Computed values

Task: estimate the r2SCAN+U result for Na2MnO3 (space group Fddd).
Answer: formation enthalpy -1.93 eV atom⁻¹